First-principles data

We ran a dielectric-dependent hybrid with spin–orbit coupling on the Pb0.5Ca0.5HfO3–La0.5Bi0.5Lu0.5Y0.5O3 heterointerface grown on BaSnO3(001) and found that its valence band offset (Pb0.5Ca0.5HfO3 relative to La0.5Bi0.5Lu0.5Y0.5O3) is 0.00453 eV, its calculated bandgap of Pb0.5Ca0.5HfO3 is 4.43 eV and its calculated bandgap of La0.5Bi0.5Lu0.5Y0.5O3 is 3.98 eV. We ran r2SCAN+rVV10 with HSE06 band edges on the α-CaF2 (111)/orthorhombic Sr2PdO3 (101) heterojunction, lattice match 2 and found that its valence band offset (CaF2 relative to Sr2PdO3) is -5.20 eV and its conduction band offset (CaF2 relative to Sr2PdO3) is 2.26 eV. When Pnnm CuSe2(010) on I4/mmm Hf3Te2(001) is calculated with r2SCAN+rVV10, the ideal work of separation is 0.394 J m⁻², the d_min (film–substrate) is 3.58 Å and the CPD is 1.07 eV. We ran r2SCAN on the (001) surface of calcium-ferrite-type CaGa2O4 (space group Pnma) and found that its ionization potential (IP) is 4.96 eV. We ran r2SCAN+rVV10 with HSE06 band edges on TiN(001) on SrHfO3(001) (orthorhombic perovskite structure) and found that its electron Schottky barrier is 1.31 eV. When a rhombohedral Bi2Se3 (0001)/monoclinic TaON (100) junction is calculated with r2SCAN+rVV10, the ideal work of separation is 0.282 J m⁻², the d_min (film–substrate) is 2.84 Å and the interfacial dipole shift is -0.368 eV. When a cubic TiC (100)/monoclinic BiSe2 (10-1) junction is calculated with r2SCAN+rVV10, the d_min (film–substrate) is 1.93 Å and the interfacial dipole shift is 0.00417 eV. When Hf3Pt deposited on amorphous HfO2 is calculated with r2SCAN (remark: a learned potential made the glass), the vacuum work function of the electrode cleaved from the insulator is 3.51 eV and the unrelaxed W_ad is 3.60 J m⁻². When amorphous SiO2/HfO2 with an oxide layer of 50% Mg and 50% Zr is calculated with r2SCAN (remark: a learned potential made the glass), the threshold voltage shift is -0.186 V, the added stack thickness Δt is 2.04 Å and the energy per cation relative to the crystalline oxide is 0.220 eV. When the GaAs–In0.125Al0.125Ga0.75As heterointerface grown on GaAs(001) is calculated with HSE06 with spin–orbit coupling, the conduction band offset (In0.125Al0.125Ga0.75As relative to GaAs) is -0.0331 eV, the valence band offset (GaAs relative to In0.125Al0.125Ga0.75As) is 0.00884 eV, the calculated bandgap of GaAs is 1.30 eV and the calculated bandgap of In0.125Al0.125Ga0.75As is 1.28 eV. We ran r2SCAN+rVV10 on C2/c Ta2O5(100) on P63/mmc WS2(0001) and found that its ideal work of separation is 0.383 J m⁻², its d_min (film–substrate) is 2.96 Å and its interfacial dipole shift is 0.127 eV. When a cubic Rb2O (111)/cubic InP (111)A junction, lattice match 3 is calculated with r2SCAN+rVV10, the ideal work of separation is 0.860 J m⁻², the d_min (film–substrate) is 1.61 Å and the interfacial dipole shift is -3.18 eV. We ran r2SCAN+rVV10 with HSE06 band edges on the orthorhombic GeS (001)/monoclinic TaON (100) heterojunction and found that its valence band offset (GeS relative to TaON) is 2.70 eV and its conduction band offset (GeS relative to TaON) is 1.31 eV. We ran r2SCAN+rVV10 on an orthorhombic FeB (110)/tetragonal AlInAs2 (100) [zincblende (110)] junction and found that its d_min (film–substrate) is 2.06 Å and its interfacial dipole shift is 0.0402 eV. We ran r2SCAN+rVV10 on Fm-3m GeTe(111) on P-6m2 InSe(0001) and found that its ideal work of separation is 0.341 J m⁻², its d_min (film–substrate) is 3.32 Å and its interfacial dipole shift is -0.0706 eV. We ran r2SCAN on the O6 Sc1 Y3 (21-34) surface (space group R-3) and found that its ionization potential (IP) is 4.80 eV. We ran r2SCAN+rVV10 on a body-centered cubic Li (110)/tetragonal Hf2Si (211) junction and found that its ideal work of separation is 1.88 J m⁻², its d_min (film–substrate) is 2.54 Å and its CPD is -1.00 eV. When monolayer BiOCl on RhTe2 is calculated with r2SCAN+rVV10, the work per unit area to rigidly separate the interface is 0.231 J m⁻², the vertical separation d_z at the interface is 3.35 Å, the WF of the contact is 5.17 eV and the vacuum level change (sheet-covered minus bare surface) is -0.0756 eV. When the tetragonal AlInP2 (112) [zincblende (110)]/cubic Si (110) heterojunction, lattice match 2 is calculated with r2SCAN+rVV10 with HSE06 band edges, the valence band offset (AlInP2 relative to Si) is -0.507 eV and the conduction band offset (AlInP2 relative to Si) is 0.564 eV. When a rhombohedral CaCN2 (11-20)/hexagonal CdS (11-20) junction is calculated with r2SCAN+rVV10, the ideal work of separation is 0.606 J m⁻², the d_min (film–substrate) is 2.24 Å and the interfacial dipole shift is -1.64 eV. We ran r2SCAN+rVV10 on monolayer ZrS2 on TaSe2 and found that its work per unit area to rigidly separate the interface is 0.258 J m⁻², its vertical separation d_z at the interface is 3.32 Å, its WF of the contact is 5.57 eV and its vacuum level change (sheet-covered minus bare surface) is 0.0384 eV. We ran r2SCAN+rVV10 with HSE06 band edges on P-3m1 Ge2Sb2Te5(0001) on C2/c YNbO4(010) and found that its valence band offset (Ge2Sb2Te5 relative to YNbO4) is 3.49 eV and its conduction band offset (Ge2Sb2Te5 relative to YNbO4) is -1.36 eV. We ran r2SCAN+rVV10 on a cubic BAs (111)B/rhombohedral NaYS2 (0001) junction and found that its ideal work of separation is 0.475 J m⁻², its d_min (film–substrate) is 1.86 Å and its interfacial dipole shift is 2.95 eV. We ran r2SCAN+rVV10 on the single-layer SnS/Ru (10-10) interface (remark: the sheet didn't stay whole) and found that its work per unit area to rigidly separate the interface is 2.81 J m⁻², its vertical separation d_z at the interface is 1.61 Å, its WF of the contact is 4.89 eV and its vacuum level change (sheet-covered minus bare surface) is -1.20 eV. We ran r2SCAN+rVV10 with HSE06 band edges on the tetragonal Pb2ZrTiO6 (110) [perovskite (100)]/orthorhombic PdSe2 (001) heterojunction and found that its valence band offset (Pb2ZrTiO6 relative to PdSe2) is -0.625 eV. We ran r2SCAN+rVV10 with HSE06 band edges on a film of hexagonal Co (0001) on hexagonal CdS (0001)A (remark: this method failed a lab check: a barrier's change between two metals on one substrate) and found that its electron Schottky barrier is 0.798 eV and its hole Schottky barrier is 1.39 eV. When R-3m RbTbS2(10-11) on P42/mnm SnO2(100) is calculated with r2SCAN+rVV10 with HSE06 band edges (remark: 4f levels left out), the valence band offset (RbTbS2 relative to SnO2) is 2.39 eV and the conduction band offset (RbTbS2 relative to SnO2) is 2.66 eV. We ran HSE06 with spin-orbit coupling where it matters, at 300 K on Zn2PN3 (space group Cmc21) and found that its conduction-band DOS effective mass from HSE06 is 0.34 m_e. We ran r2SCAN+rVV10 on a rhombohedral GeTe (11-20)/hexagonal BeO (11-20) junction and found that its ideal work of separation is 0.258 J m⁻², its d_min (film–substrate) is 3.19 Å and its interfacial dipole shift is -0.0323 eV. We ran r2SCAN+rVV10 on a face-centered cubic Au (110)/monoclinic Ba3As14 (010) junction (remark: this method failed a lab check: work of separation) and found that its ideal work of separation is 1.11 J m⁻². We ran r2SCAN+rVV10 with HSE06 band edges on the orthorhombic SrV2O6 (100)/rhombohedral Bi2Se3 (0001) heterojunction and found that its valence band offset (SrV2O6 relative to Bi2Se3) is -3.65 eV and its conduction band offset (SrV2O6 relative to Bi2Se3) is 0.333 eV. When BiOCl on MgPSe3 is calculated with r2SCAN+rVV10 with HSE06 band edges (remark: this method failed a lab check: barrier for holes), the valence band offset (MgPSe3 relative to BiOCl) is 1.61 eV.